Simulation summary

| crystal | system | method | remark | ¹⁷O quadrupole coupling C_Q (eQV_zz/h) [MHz] | EFG asymmetry parameter η |
|---|---|---|---|---|---|
| a-InGaO (In:Ga = 1:1) | O atom (bonded to 1 In and 2 Ga at 1.85 to 2.19 Å), quenched, defect-free, sample ID 1 | DFT-r2SCAN | such values missed their lab check; a learned potential made the glass | 5.97 | 0.56 |